{"formula": "Ba₄S₆U", "sg": "R3̄c", "xc": "r2SCAN+rVV10", "me* in the ab plane [m_0]": 3.6, "electron effective mass along the c axis [m_0]": 4.7}
{"formula": "GaRhTi₆", "sg": "Amm2", "xc": "r²SCAN", "modulus of elasticity in shear [GPa]": 39.5, "Young's modulus [GPa]": 108, "Poisson's coefficient ν": 0.36, "ρ [g/cc]": 5.87, "bulk modulus [GPa]": 129, "universal anisotropy": 0.45}
{"formula": "Mg₂RhSc", "sg": "Cmcm", "xc": "r²SCAN", "ε2 at 0.5 eV excluding the intraband (Drude) term": 83, "ε2 at 0.75 eV excluding the intraband (Drude) term": 46, "ε2 at 1 eV excluding the intraband (Drude) term": 25, "ε2 at 1.25 eV excluding the intraband (Drude) term": 20, "ε2 at 1.5 eV excluding the intraband (Drude) term": 17, "ε2 at 2 eV excluding the intraband (Drude) term": 13}
{"formula": "Y4InGe3", "sg": "Pmm2", "xc": "r²SCAN", "ε2 at 0.5 eV excluding the intraband (Drude) term": 28, "ε2 at 0.75 eV excluding the intraband (Drude) term": 24, "ε2 at 1 eV excluding the intraband (Drude) term": 20, "ε2 at 1.25 eV excluding the intraband (Drude) term": 14, "ε2 at 1.5 eV excluding the intraband (Drude) term": 10, "ε2 at 2 eV excluding the intraband (Drude) term": 13}
{"formula": "Ce₃K₄NaSe₈", "sg": "R3̄m", "xc": "r2SCAN+rVV10", "E_f [eV atom⁻¹]": -1.79}
{"formula": "AuMgZn₃", "sg": "P2₁/m", "xc": "r²SCAN", "mean Mg Bader volume [Å³]": 6.4, "mean Au Bader volume [Å³]": 27.0, "mean Zn Bader volume [Å³]": 16.5}
{"formula": "Br₅LiSrTl₂", "sg": "Cmc2₁", "xc": "r2SCAN+rVV10", "first-neighbor distance r(Li–Br) [Å]": 2.45, "first-neighbor distance r(Sr–Br) [Å]": 3.00, "first-neighbor distance r(Tl–Br) [Å]": 3.23}
{"formula": "Fr₂Rh₃S₄", "sg": "Fmmm", "xc": "r2SCAN+rVV10", "E_f [eV atom⁻¹]": -0.82}
{"formula": "Sc3RhGa2AlGe2", "sg": "Amm2", "xc": "r²SCAN", "color coordinate L*": 75, "colour parameter a*": 3, "CIE b*": -4, "CIE 1976 a,b chroma": 5}
{"formula": "AgAu₂In₃Y₃", "sg": "P6̄2m", "xc": "r²SCAN", "In 5s electron count per atom (filled states)": 1.2, "barycentre of the filled part of the In 5s band referenced to the Fermi energy [eV]": -6.03, "In 5p electron count per atom (filled states)": 2.5, "barycentre of the filled part of the In 5p band referenced to the Fermi energy [eV]": -2.68}
{"formula": "AlNi₂", "sg": "Pnma", "xc": "r²SCAN", "Ni 3d electron count per atom (filled states)": 8.9, "barycentre of the filled part of the Ni 3d band referenced to the Fermi energy [eV]": -1.94, "Al 3p electron count per atom (filled states)": 2.5, "barycentre of the filled part of the Al 3p band referenced to the Fermi energy [eV]": -4.37}
{"formula": "PPdSr", "sg": "P6̄m2", "xc": "r²SCAN", "EFG tensor eigenvalue Vzz for Sr [×10²¹ V/m²]": -3.54, "asymmetry parameter of the electric field gradient at Sr": 0.00, "Sr NQCC (absolute value) [MHz]": 26.1, "Sr NQR frequency ν_NQR (highest line) [MHz]": 4.36, "EFG tensor eigenvalue Vzz for P [×10²¹ V/m²]": -3.85, "asymmetry parameter of the electric field gradient at P": 0.00}
{"formula": "Cl₈Fe₂In", "sg": "Cm", "xc": "r2SCAN+U+rVV10 shifted to the HSE06 gap", "calculated absorption threshold measured from the band-gap energy [eV]": 0.18, "absorption threshold for vertical transitions at α = 10 μm⁻¹ [eV]": 1.39, "direct optical absorption coefficient α at λ = 589 nm [per μm]": 0.00, "maximum theoretical PV efficiency for a 0.5-micrometer-thick absorber (direct absorption only) [%]": 14.7}
{"formula": "AgSe₄Sn₂Y", "sg": "P2/m", "xc": "r2SCAN+rVV10", "C46 [GPa]": 12.2}
{"formula": "Au₂Ga₂Sr", "sg": "I4/mmm", "xc": "r²SCAN", "ε2 at 0.5 eV excluding the intraband (Drude) term": 58, "ε2 at 0.75 eV excluding the intraband (Drude) term": 35, "ε2 at 1 eV excluding the intraband (Drude) term": 18, "ε2 at 1.25 eV excluding the intraband (Drude) term": 22, "ε2 at 1.5 eV excluding the intraband (Drude) term": 25, "ε2 at 2 eV excluding the intraband (Drude) term": 14}
{"formula": "Ti2MnFe", "sg": "Fm-3m", "xc": "r²SCAN", "calculated band gap Eg [eV]": 0.00}